TiV₃O₈ (Immm, orthorhombic) by GAM (remark: doubtful: it includes the strain energy of another functional's geometry) → mixing energy relative to VO₂ and TiO₂ in the Pnnm structure 17.12 meV atom⁻¹